Relaxed structures from a DFT study of Ni(EtCp)2 adsorbed on Ni/Si-terminated NiSi(111) precovered with 5.2 Cl per nm²

They can include metastable forms and reference structures, such as a clean host or a free molecule. Learned potentials proposed many of the starting structures, and made any amorphous part.

A slab (C14Cl8H18Ni57Si64), relaxed in rev-vdW-DF2 with the first 68 atoms held:
161
Lattice="12.7812 0 0 -2.3901 12.0786 0 0 0 30" pbc="T T F"
Si 12.391 1.375 6
Si 5.402 4.395 6
Si 11.195 7.415 6
Si 4.207 10.434 6
Ni 7.761 0.351 6.214
Ni 0.773 3.371 6.214
Ni 6.566 6.391 6.214
Ni -0.422 9.41 6.214
Si 2.795 2.331 6.349
Si 8.588 5.351 6.349
Si 1.6 8.37 6.349
Si 7.393 11.39 6.349
Si 8.068 2.721 6.425
Si 1.08 5.741 6.425
Si 6.873 8.76 6.425
Si -0.115 11.78 6.425
Ni 10.09 1.681 6.56
Ni 3.102 4.701 6.56
Ni 8.895 7.721 6.56
Ni 1.907 10.74 6.56
Si 5.46 0.657 6.774
Si 11.253 3.677 6.774
Si 4.265 6.697 6.774
Si 10.058 9.716 6.774
Ni 4.741 2.824 7.511
Ni 10.534 5.844 7.511
Ni 3.546 8.863 7.511
Ni 9.339 11.883 7.511
Ni 1.213 1.257 7.78
Ni 7.007 4.277 7.78
Ni 0.018 7.296 7.78
Ni 5.811 10.316 7.78
Si 7.483 0.404 8.517
Si 0.494 3.424 8.517
Si 6.288 6.443 8.517
Si -0.701 9.463 8.517
Ni 8.646 2.4 8.731
Ni 1.658 5.42 8.731
Ni 7.451 8.439 8.731
Ni 0.463 11.459 8.731
Si 10.668 1.36 8.866
Si 3.16 1.75 8.942
Si 3.68 4.379 8.866
Si 8.953 4.77 8.942
Si 9.473 7.399 8.866
Si 1.965 7.789 8.942
Si 2.485 10.419 8.866
Si 7.758 10.809 8.942
Ni 5.182 0.71 9.077
Ni 10.975 3.73 9.077
Ni 3.987 6.749 9.077
Ni 9.78 9.769 9.077
Si 6.345 2.706 9.291
Si -0.643 5.725 9.291
Si 5.15 8.745 9.291
Si -1.838 11.765 9.291
Ni -0.167 1.853 10.028
Ni 5.627 4.873 10.028
Ni -1.362 7.892 10.028
Ni 4.432 10.912 10.028
Ni 9.087 0.286 10.296
Ni 2.099 3.305 10.296
Ni 7.892 6.325 10.296
Ni 0.903 9.345 10.296
Si 8.368 2.453 11.033
Si 1.38 5.472 11.033
Si 7.173 8.492 11.033
Si 0.185 11.512 11.033
Ni 3.749 1.452 11.22
Ni 2.554 7.473 11.188
Ni 9.548 4.478 11.268
Ni 8.332 10.522 11.292
Si 5.75 0.382 11.383
Si 11.028 0.812 11.404
Si 11.582 3.43 11.409
Si 4.552 6.401 11.432
Si 9.832 6.86 11.412
Si 10.363 9.462 11.418
Si 2.858 9.83 11.441
Si 4.052 3.795 11.469
Ni 4.864 8.749 11.535
Ni 6.085 2.74 11.573
Ni -0.899 5.786 11.586
Ni -2.096 11.825 11.605
Si 7.248 4.746 11.742
Si 1.454 1.737 11.763
Si 0.265 7.773 11.769
Si 6.018 10.784 11.767
Ni 7.64 0.938 12.626
Ni 6.421 6.948 12.712
Ni 9.962 2.359 12.83
Ni 0.658 3.926 12.771
Ni -0.572 9.974 12.771
Ni 1.706 11.347 12.796
Ni 2.968 5.33 12.863
Ni 8.755 8.396 12.865
Si 2.281 7.432 13.535
Ni 11.436 0.424 13.588
Si 3.57 1.391 13.576
Si 9.188 4.378 13.63
Ni 10.281 6.461 13.584
Ni 3.383 9.5 13.636
Ni 4.638 3.426 13.685
Si 7.949 10.444 13.659
Ni 1.105 1.579 13.918
Ni 6.854 4.663 13.888
Ni -0.128 7.655 13.919
Si 5.441 8.61 13.857
Ni 5.627 10.808 13.949
Si 3.614 11.838 13.876
Si -0.633 5.347 13.995
Si -1.899 11.353 14.014
Si 11.844 2.704 14.142
Si 4.84 5.72 14.129
Si 6.648 2.404 14.157
Si 8.119 6.604 14.242
Si 10.613 8.756 14.198
Si 9.264 0.686 14.281
Si 2.41 3.538 14.275
Si 1.175 9.592 14.269
Cl 1.247 0.233 15.872
Cl 0.1 6.295 15.863
C 7.32 1.968 16.007
C 8.675 1.218 16.078
Cl 4.484 6.467 16.092
Cl 11.644 2.978 16.26
Cl 7.884 6.729 16.319
Cl 10.395 9.024 16.297
Cl 1.235 9.894 16.343
H 9.489 1.863 16.443
H 7.388 2.985 16.429
Cl 2.342 3.718 16.354
H 7.552 10.775 16.353
C 6.375 1.067 16.754
H 5.296 1.238 16.779
C 8.405 0.032 16.977
C 4.6 11.878 17.023
H 4.085 10.951 17.276
C 7.095 11.12 17.304
H 5.912 9.301 17.519
H 7.916 11.645 17.824
H 5.002 3.418 17.909
C 6.638 9.898 18.094
H 7.494 9.245 18.317
Ni 7.423 1.025 18.463
H 7.218 4.475 18.53
H 4.781 5.04 18.581
C 5.117 4.023 18.82
H 6.166 10.188 19.044
C 6.565 4.034 19.304
H 9.316 2.947 19.376
H 4.437 3.617 19.584
C 8.488 2.322 19.708
C 7.108 2.693 19.7
C 8.585 0.976 20.19
C 6.363 1.571 20.218
H 6.651 4.706 20.178
H 9.503 0.402 20.29
H 5.282 1.527 20.329
C 7.272 0.529 20.542
H 4.623 11.629 20.935

A slab (C14Cl8H18Ni57Si64), relaxed in rev-vdW-DF2 with the first 68 atoms held:
161
Lattice="12.7812 0 0 -2.3901 12.0786 0 0 0 30" pbc="T T F"
Si 12.391 1.375 6
Si 5.402 4.395 6
Si 11.195 7.415 6
Si 4.207 10.434 6
Ni 7.761 0.351 6.214
Ni 0.773 3.371 6.214
Ni 6.566 6.391 6.214
Ni -0.422 9.41 6.214
Si 2.795 2.331 6.349
Si 8.588 5.351 6.349
Si 1.6 8.37 6.349
Si 7.393 11.39 6.349
Si 8.068 2.721 6.425
Si 1.08 5.741 6.425
Si 6.873 8.76 6.425
Si -0.115 11.78 6.425
Ni 10.09 1.681 6.56
Ni 3.102 4.701 6.56
Ni 8.895 7.721 6.56
Ni 1.907 10.74 6.56
Si 5.46 0.657 6.774
Si 11.253 3.677 6.774
Si 4.265 6.697 6.774
Si 10.058 9.716 6.774
Ni 4.741 2.824 7.511
Ni 10.534 5.844 7.511
Ni 3.546 8.863 7.511
Ni 9.339 11.883 7.511
Ni 1.213 1.257 7.78
Ni 7.007 4.277 7.78
Ni 0.018 7.296 7.78
Ni 5.811 10.316 7.78
Si 7.483 0.404 8.517
Si 0.494 3.424 8.517
Si 6.288 6.443 8.517
Si -0.701 9.463 8.517
Ni 8.646 2.4 8.731
Ni 1.658 5.42 8.731
Ni 7.451 8.439 8.731
Ni 0.463 11.459 8.731
Si 10.668 1.36 8.866
Si 3.16 1.75 8.942
Si 3.68 4.379 8.866
Si 8.953 4.77 8.942
Si 9.473 7.399 8.866
Si 1.965 7.789 8.942
Si 2.485 10.419 8.866
Si 7.758 10.809 8.942
Ni 5.182 0.71 9.077
Ni 10.975 3.73 9.077
Ni 3.987 6.749 9.077
Ni 9.78 9.769 9.077
Si 6.345 2.706 9.291
Si -0.643 5.725 9.291
Si 5.15 8.745 9.291
Si -1.838 11.765 9.291
Ni -0.167 1.853 10.028
Ni 5.627 4.873 10.028
Ni -1.362 7.892 10.028
Ni 4.432 10.912 10.028
Ni 9.087 0.286 10.296
Ni 2.099 3.305 10.296
Ni 7.892 6.325 10.296
Ni 0.903 9.345 10.296
Si 8.368 2.453 11.033
Si 1.38 5.472 11.033
Si 7.173 8.492 11.033
Si 0.185 11.512 11.033
Ni 9.547 4.482 11.246
Ni 2.559 7.484 11.192
Ni 8.329 10.502 11.239
Ni 3.736 1.456 11.28
Si 5.758 0.384 11.428
Si 11.561 3.4 11.432
Si 4.037 3.821 11.402
Si 4.564 6.422 11.418
Si 9.837 6.846 11.393
Si 10.358 9.45 11.417
Si 11.028 0.788 11.466
Ni 4.863 8.774 11.546
Si 2.85 9.858 11.451
Ni -2.13 11.791 11.541
Ni 6.068 2.74 11.553
Ni -0.895 5.777 11.62
Si 0.282 7.756 11.748
Si 1.425 1.723 11.766
Si 7.236 4.746 11.77
Si 6.037 10.782 11.761
Ni 0.694 3.937 12.646
Ni 6.42 6.95 12.728
Ni -0.536 9.931 12.726
Ni 7.613 0.941 12.765
Ni 9.919 2.335 12.833
Ni 2.958 5.354 12.842
Ni 8.764 8.383 12.834
Ni 1.774 11.38 12.865
Si 3.387 1.336 13.646
Ni 4.498 3.414 13.571
Si 9.158 4.384 13.578
Ni 10.257 6.427 13.57
Si 2.319 7.432 13.551
Ni 3.378 9.501 13.65
Si 8 10.436 13.632
Ni 11.571 0.428 13.664
Si -1.556 11.576 13.844
Ni 1.063 1.695 13.947
Ni 6.834 4.693 13.938
Ni -0.09 7.539 13.895
Si 5.404 8.575 13.88
Ni 5.663 10.76 13.923
Si 6.437 2.434 13.98
Si 11.848 2.778 14.012
Si 10.688 8.686 14.049
Si -0.747 5.194 14.078
Si 4.801 5.731 14.122
Si 3.625 11.793 14.169
Si 9.37 0.595 14.267
Si 2.355 3.595 14.255
Si 8.108 6.664 14.279
Si 1.168 9.566 14.259
Cl 0.034 6.217 15.889
Cl 6.999 3.409 15.989
Cl 10.49 9.17 16.11
C 9.163 0.727 16.218
Cl 4.467 6.248 16.157
Cl 5.743 0.154 16.267
Cl 2.132 3.625 16.349
Cl 7.881 7.029 16.333
Cl 1.005 9.818 16.331
H 8.244 1.305 16.369
H 5.88 10.744 16.679
C 6.726 11.422 16.794
H 0.452 0.084 16.894
C 10.351 1.24 16.962
H 10.648 2.29 16.993
C 8.011 11.048 17.277
C 11.196 0.171 17.385
H 8.326 10.04 17.535
C 12.629 0.29 17.799
H 0.057 1.342 18.056
H 6.103 9.089 18.45
Ni 9.571 0.197 18.617
H 10.512 10.38 18.664
H 4.119 10.676 18.68
C -2.1 11.435 18.924
H 6.96 1.218 18.959
H 4.667 8.282 19.097
H -1.024 11.556 19.113
C 5.419 9.054 19.31
C 7.813 0.845 19.522
C 4.742 10.405 19.548
H 9.057 2.677 19.857
C 5.668 11.544 19.853
H 10.138 11.65 19.856
C 8.919 1.606 19.985
H 5.997 8.725 20.187
H 4.043 10.314 20.401
C 6.905 11.488 20.598
C 9.83 0.712 20.667
H 7.369 10.584 20.985
H 10.769 1.002 21.131

A slab (C14Cl8H18Ni57Si64), relaxed in rev-vdW-DF2 with the first 68 atoms held:
161
Lattice="12.7812 0 0 -2.3901 12.0786 0 0 0 30" pbc="T T F"
Si 12.391 1.375 6
Si 5.402 4.395 6
Si 11.195 7.415 6
Si 4.207 10.434 6
Ni 7.761 0.351 6.214
Ni 0.773 3.371 6.214
Ni 6.566 6.391 6.214
Ni -0.422 9.41 6.214
Si 2.795 2.331 6.349
Si 8.588 5.351 6.349
Si 1.6 8.37 6.349
Si 7.393 11.39 6.349
Si 8.068 2.721 6.425
Si 1.08 5.741 6.425
Si 6.873 8.76 6.425
Si -0.115 11.78 6.425
Ni 10.09 1.681 6.56
Ni 3.102 4.701 6.56
Ni 8.895 7.721 6.56
Ni 1.907 10.74 6.56
Si 5.46 0.657 6.774
Si 11.253 3.677 6.774
Si 4.265 6.697 6.774
Si 10.058 9.716 6.774
Ni 4.741 2.824 7.511
Ni 10.534 5.844 7.511
Ni 3.546 8.863 7.511
Ni 9.339 11.883 7.511
Ni 1.213 1.257 7.78
Ni 7.007 4.277 7.78
Ni 0.018 7.296 7.78
Ni 5.811 10.316 7.78
Si 7.483 0.404 8.517
Si 0.494 3.424 8.517
Si 6.288 6.443 8.517
Si -0.701 9.463 8.517
Ni 8.646 2.4 8.731
Ni 1.658 5.42 8.731
Ni 7.451 8.439 8.731
Ni 0.463 11.459 8.731
Si 10.668 1.36 8.866
Si 3.16 1.75 8.942
Si 3.68 4.379 8.866
Si 8.953 4.77 8.942
Si 9.473 7.399 8.866
Si 1.965 7.789 8.942
Si 2.485 10.419 8.866
Si 7.758 10.809 8.942
Ni 5.182 0.71 9.077
Ni 10.975 3.73 9.077
Ni 3.987 6.749 9.077
Ni 9.78 9.769 9.077
Si 6.345 2.706 9.291
Si -0.643 5.725 9.291
Si 5.15 8.745 9.291
Si -1.838 11.765 9.291
Ni -0.167 1.853 10.028
Ni 5.627 4.873 10.028
Ni -1.362 7.892 10.028
Ni 4.432 10.912 10.028
Ni 9.087 0.286 10.296
Ni 2.099 3.305 10.296
Ni 7.892 6.325 10.296
Ni 0.903 9.345 10.296
Si 8.368 2.453 11.033
Si 1.38 5.472 11.033
Si 7.173 8.492 11.033
Si 0.185 11.512 11.033
Ni 9.547 4.482 11.246
Ni 2.559 7.484 11.192
Ni 8.328 10.502 11.239
Ni 3.736 1.456 11.28
Si 5.758 0.384 11.429
Si 11.562 3.4 11.431
Si 4.037 3.821 11.402
Si 4.564 6.422 11.418
Si 9.836 6.846 11.394
Si 10.358 9.45 11.417
Si 11.027 0.789 11.465
Ni 4.863 8.774 11.546
Si 2.85 9.858 11.452
Ni -2.13 11.791 11.54
Ni 6.068 2.741 11.553
Ni -0.895 5.778 11.62
Si 0.282 7.756 11.749
Si 1.425 1.724 11.765
Si 7.236 4.746 11.771
Si 6.037 10.783 11.761
Ni 0.694 3.937 12.646
Ni 6.419 6.952 12.728
Ni -0.535 9.931 12.726
Ni 7.613 0.943 12.766
Ni 9.92 2.336 12.832
Ni 2.958 5.356 12.842
Ni 8.764 8.384 12.834
Ni 1.775 11.382 12.866
Si 3.388 1.338 13.646
Ni 4.498 3.417 13.571
Si 9.159 4.385 13.578
Ni 10.257 6.429 13.571
Si 2.319 7.434 13.551
Si 8 10.436 13.633
Ni 11.572 0.428 13.661
Ni 3.379 9.502 13.651
Si -1.555 11.578 13.842
Ni 1.064 1.696 13.946
Ni 6.834 4.694 13.939
Ni -0.091 7.541 13.896
Si 5.406 8.577 13.881
Ni 5.663 10.762 13.924
Si 6.436 2.436 13.979
Si 11.849 2.779 14.01
Si -0.747 5.195 14.078
Si 4.802 5.733 14.122
Si 10.686 8.689 14.051
Si 3.627 11.795 14.171
Si 9.372 0.595 14.266
Si 2.355 3.597 14.255
Si 8.108 6.665 14.28
Si 1.168 9.569 14.26
Cl 0.033 6.219 15.89
Cl 6.993 3.415 15.991
Cl 10.483 9.18 16.111
C 9.179 0.752 16.215
Cl 4.467 6.251 16.157
Cl 5.752 0.154 16.27
Cl 2.132 3.628 16.349
Cl 7.882 7.032 16.333
Cl 1.003 9.824 16.331
H 8.261 1.334 16.363
H 5.901 10.779 16.724
C 6.748 11.461 16.821
H 0.473 0.139 16.865
C 10.374 1.282 16.938
H 10.671 2.333 16.944
C 8.035 11.097 17.303
C 11.223 0.222 17.377
H 8.352 10.095 17.581
C 12.659 0.349 17.775
H 0.086 1.403 18.023
Ni 9.609 0.282 18.62
H 6.078 9.195 18.555
H 10.569 10.444 18.644
H 4.127 10.832 18.74
C -2.053 11.501 18.9
H 7.026 1.374 18.962
H -0.978 11.635 19.082
H 4.618 8.439 19.214
C 5.389 9.197 19.412
C 7.875 0.992 19.526
C 4.745 10.57 19.614
H 9.167 2.8 19.809
H 10.189 11.713 19.835
C 5.7 11.694 19.885
C 9.004 1.735 19.962
H 5.954 8.875 20.299
H 4.046 10.519 20.47
C 6.943 11.624 20.621
C 9.899 0.835 20.658
H 7.388 10.717 21.023
H 10.849 1.113 21.106

A slab (C14Cl8H18Ni57Si64), relaxed in rev-vdW-DF2 with the first 68 atoms held:
161
Lattice="12.7812 0 0 -2.3901 12.0786 0 0 0 30" pbc="T T F"
Si 12.391 1.375 6
Si 5.402 4.395 6
Si 11.195 7.415 6
Si 4.207 10.434 6
Ni 7.761 0.351 6.214
Ni 0.773 3.371 6.214
Ni 6.566 6.391 6.214
Ni -0.422 9.41 6.214
Si 2.795 2.331 6.349
Si 8.588 5.351 6.349
Si 1.6 8.37 6.349
Si 7.393 11.39 6.349
Si 8.068 2.721 6.425
Si 1.08 5.741 6.425
Si 6.873 8.76 6.425
Si -0.115 11.78 6.425
Ni 10.09 1.681 6.56
Ni 3.102 4.701 6.56
Ni 8.895 7.721 6.56
Ni 1.907 10.74 6.56
Si 5.46 0.657 6.774
Si 11.253 3.677 6.774
Si 4.265 6.697 6.774
Si 10.058 9.716 6.774
Ni 4.741 2.824 7.511
Ni 10.534 5.844 7.511
Ni 3.546 8.863 7.511
Ni 9.339 11.883 7.511
Ni 1.213 1.257 7.78
Ni 7.007 4.277 7.78
Ni 0.018 7.296 7.78
Ni 5.811 10.316 7.78
Si 7.483 0.404 8.517
Si 0.494 3.424 8.517
Si 6.288 6.443 8.517
Si -0.701 9.463 8.517
Ni 8.646 2.4 8.731
Ni 1.658 5.42 8.731
Ni 7.451 8.439 8.731
Ni 0.463 11.459 8.731
Si 10.668 1.36 8.866
Si 3.16 1.75 8.942
Si 3.68 4.379 8.866
Si 8.953 4.77 8.942
Si 9.473 7.399 8.866
Si 1.965 7.789 8.942
Si 2.485 10.419 8.866
Si 7.758 10.809 8.942
Ni 5.182 0.71 9.077
Ni 10.975 3.73 9.077
Ni 3.987 6.749 9.077
Ni 9.78 9.769 9.077
Si 6.345 2.706 9.291
Si -0.643 5.725 9.291
Si 5.15 8.745 9.291
Si -1.838 11.765 9.291
Ni -0.167 1.853 10.028
Ni 5.627 4.873 10.028
Ni -1.362 7.892 10.028
Ni 4.432 10.912 10.028
Ni 9.087 0.286 10.296
Ni 2.099 3.305 10.296
Ni 7.892 6.325 10.296
Ni 0.903 9.345 10.296
Si 8.368 2.453 11.033
Si 1.38 5.472 11.033
Si 7.173 8.492 11.033
Si 0.185 11.512 11.033
Ni 9.546 4.484 11.247
Ni 2.558 7.483 11.189
Ni 8.324 10.501 11.241
Ni 3.743 1.454 11.276
Si 5.768 0.384 11.434
Si 11.56 3.405 11.416
Si 4.038 3.821 11.396
Si 4.564 6.422 11.417
Si 9.834 6.851 11.395
Si 10.357 9.452 11.419
Si 2.85 9.857 11.449
Si 11.026 0.788 11.47
Ni 4.862 8.773 11.543
Ni -2.129 11.792 11.547
Ni 6.072 2.741 11.556
Ni -0.895 5.781 11.618
Si 0.281 7.759 11.748
Si 1.433 1.719 11.758
Si 7.236 4.747 11.767
Si 6.028 10.789 11.777
Ni 0.701 3.936 12.633
Ni 6.418 6.954 12.73
Ni -0.542 9.935 12.734
Ni 7.616 0.946 12.794
Ni 9.916 2.337 12.839
Ni 2.955 5.354 12.837
Ni 8.764 8.39 12.845
Ni 1.776 11.378 12.859
Si 2.321 7.436 13.546
Si 3.387 1.333 13.639
Ni 4.491 3.414 13.561
Si 9.155 4.386 13.576
Ni 10.259 6.431 13.568
Ni 3.384 9.506 13.649
Si 7.999 10.45 13.629
Ni 11.564 0.433 13.673
Ni 1.067 1.689 13.935
Ni 6.827 4.688 13.931
Ni -0.093 7.541 13.892
Si 5.418 8.592 13.87
Si -1.574 11.569 13.869
Si 6.422 2.431 13.988
Si 11.864 2.788 13.954
Ni 5.67 10.778 13.954
Si -0.744 5.199 14.069
Si 4.798 5.731 14.111
Si 10.684 8.691 14.07
Si 2.354 3.592 14.249
Si 3.616 11.796 14.179
Si 9.38 0.623 14.32
Si 8.111 6.65 14.274
Si 1.17 9.566 14.256
Cl 0.042 6.21 15.885
Cl 6.912 3.38 15.991
Cl 4.464 6.251 16.143
Cl 10.501 9.123 16.144
Cl 5.668 0.202 16.254
C 9.199 0.687 16.302
Cl 2.121 3.619 16.342
Cl 7.903 6.943 16.344
Cl 1.019 9.795 16.326
H 11.859 2.324 16.424
H 8.4 1.412 16.511
H 9.694 3.582 16.494
H 5.532 10.871 16.566
C 6.499 11.354 16.707
C 10.467 0.893 17.084
C 7.694 10.686 17.093
H 7.829 9.611 17.196
C 11.173 2.192 17.291
C 8.678 11.701 17.332
C 10.288 3.429 17.407
H 10.902 4.328 17.556
H 9.704 11.534 17.657
H 11.85 2.101 18.157
H 9.58 3.348 18.246
Ni 7.158 11.835 18.635
H 4.415 11.779 19.283
H 8.166 1.997 19.71
C 5.399 11.87 19.737
H 12.567 0.677 20.008
C 8.506 0.993 19.951
H 5.958 9.721 20.146
C 6.223 10.774 20.2
H 10.796 2.513 20.264
C 9.791 0.653 20.523
C 7.429 11.309 20.711
C 10.841 1.64 20.935
C 12.263 1.081 20.985
H 8.261 10.736 21.11
H 0.196 1.868 21.264
H 12.353 0.273 21.724
H 10.565 2.025 21.935

A slab (C14Cl8H18Ni57Si64, net moment 1.2 μB), relaxed in rev-vdW-DF2 with the first 68 atoms held:
161
Lattice="12.7812 0 0 -2.3901 12.0786 0 0 0 30" pbc="T T F"
Si 12.391 1.375 6
Si 5.402 4.395 6
Si 11.195 7.415 6
Si 4.207 10.434 6
Ni 7.761 0.351 6.214
Ni 0.773 3.371 6.214
Ni 6.566 6.391 6.214
Ni -0.422 9.41 6.214
Si 2.795 2.331 6.349
Si 8.588 5.351 6.349
Si 1.6 8.37 6.349
Si 7.393 11.39 6.349
Si 8.068 2.721 6.425
Si 1.08 5.741 6.425
Si 6.873 8.76 6.425
Si -0.115 11.78 6.425
Ni 10.09 1.681 6.56
Ni 3.102 4.701 6.56
Ni 8.895 7.721 6.56
Ni 1.907 10.74 6.56
Si 5.46 0.657 6.774
Si 11.253 3.677 6.774
Si 4.265 6.697 6.774
Si 10.058 9.716 6.774
Ni 4.741 2.824 7.511
Ni 10.534 5.844 7.511
Ni 3.546 8.863 7.511
Ni 9.339 11.883 7.511
Ni 1.213 1.257 7.78
Ni 7.007 4.277 7.78
Ni 0.018 7.296 7.78
Ni 5.811 10.316 7.78
Si 7.483 0.404 8.517
Si 0.494 3.424 8.517
Si 6.288 6.443 8.517
Si -0.701 9.463 8.517
Ni 8.646 2.4 8.731
Ni 1.658 5.42 8.731
Ni 7.451 8.439 8.731
Ni 0.463 11.459 8.731
Si 10.668 1.36 8.866
Si 3.16 1.75 8.942
Si 3.68 4.379 8.866
Si 8.953 4.77 8.942
Si 9.473 7.399 8.866
Si 1.965 7.789 8.942
Si 2.485 10.419 8.866
Si 7.758 10.809 8.942
Ni 5.182 0.71 9.077
Ni 10.975 3.73 9.077
Ni 3.987 6.749 9.077
Ni 9.78 9.769 9.077
Si 6.345 2.706 9.291
Si -0.643 5.725 9.291
Si 5.15 8.745 9.291
Si -1.838 11.765 9.291
Ni -0.167 1.853 10.028
Ni 5.627 4.873 10.028
Ni -1.362 7.892 10.028
Ni 4.432 10.912 10.028
Ni 9.087 0.286 10.296
Ni 2.099 3.305 10.296
Ni 7.892 6.325 10.296
Ni 0.903 9.345 10.296
Si 8.368 2.453 11.033
Si 1.38 5.472 11.033
Si 7.173 8.492 11.033
Si 0.185 11.512 11.033
Ni 9.543 4.463 11.193
Ni 2.534 7.483 11.249
Ni 3.742 1.466 11.275
Ni 8.321 10.503 11.252
Si 5.775 0.389 11.425
Si 11.024 0.796 11.446
Si 11.545 3.391 11.422
Si 4.045 3.828 11.392
Si 4.567 6.428 11.426
Si 10.343 9.427 11.43
Ni -0.938 5.747 11.537
Si 9.836 6.832 11.45
Ni 4.859 8.766 11.546
Si 2.851 9.847 11.459
Ni -2.14 11.774 11.529
Ni 6.095 2.758 11.615
Si 1.428 1.71 11.752
Si 7.265 4.742 11.759
Si 0.249 7.75 11.778
Si 6.018 10.783 11.769
Ni 7.693 0.926 12.652
Ni 0.628 3.936 12.712
Ni 6.442 6.923 12.75
Ni -0.55 9.97 12.709
Ni 2.971 5.367 12.842
Ni 1.751 11.396 12.806
Ni 9.949 2.347 12.86
Ni 8.758 8.366 12.854
Ni 11.547 0.407 13.626
Si 3.324 1.329 13.632
Ni 4.473 3.396 13.559
Si 9.297 4.428 13.552
Si 2.212 7.427 13.643
Si 7.972 10.406 13.627
Ni 10.374 6.495 13.656
Ni 3.368 9.501 13.678
Si -0.36 5.596 13.838
Si -1.565 11.614 13.836
Ni 1.027 1.718 13.926
Ni 6.89 4.551 13.913
Si 5.43 8.584 13.861
Ni 5.658 10.778 13.949
Ni -0.106 7.785 13.968
Si 3.664 11.855 14.006
Si 6.261 2.191 14.077
Si 11.787 2.724 14.139
Si 4.875 5.669 14.083
Si 10.628 8.78 14.129
Si 2.34 3.612 14.234
Si 9.375 0.584 14.261
Si 8.16 6.571 14.27
Si 1.172 9.709 14.285
Cl 7.029 3.226 15.895
Cl 4.587 6.205 16.131
Cl 10.287 9.535 16.105
Cl 11.458 3.302 16.178
Cl 9.139 0.626 16.349
Cl 2.15 3.761 16.324
Cl 8.025 6.852 16.348
Cl 0.981 10.309 16.301
H 1.159 6.169 16.698
H 11.235 6.153 16.814
C 0.538 6.779 17.35
C -0.877 6.76 17.42
H 2.839 8.501 17.66
C 1.033 7.678 18.361
C -1.28 7.668 18.461
C 2.473 8.016 18.583
H 3.268 4.824 18.672
H 3.06 7.086 18.661
H 0.851 3.45 18.817
H 10.475 7.873 18.753
C -0.109 8.247 19.02
H 10.998 3.829 19.177
Ni -0.111 6.13 19.285
H 3.225 3.271 19.525
C 0.404 4.07 19.589
C 3.441 4.342 19.644
H 2.246 9.9 19.652
C 11.791 4.278 19.772
C 2.74 8.925 19.778
H -0.08 8.97 19.831
H 4.51 4.442 19.878
H 3.817 9.111 19.886
C 1.109 4.889 20.532
C 2.591 4.965 20.749
H 2.376 8.48 20.718
C 11.616 5.201 20.861
H 2.879 6.019 20.905
H 10.664 5.567 21.236
C 0.121 5.568 21.332
H 2.809 4.46 21.709
H 0.337 6.27 22.135
